Computed values

## Si-H bond cleavage in Si(OSiH3)3-H (cluster model of Si native oxide) by aqueous H2F3⁻, plus 3 explicit H2O, etchant conc. 1 M, proceeding associatively on a path other than the lowest found
ωB97M-V/SMD//B3LYP-D4 results
remark: this method missed its lab check
Gibbs free energy barrier at 25 °C (largest rise from the reactants or any preceding minimum): 77.2 kJ mol⁻¹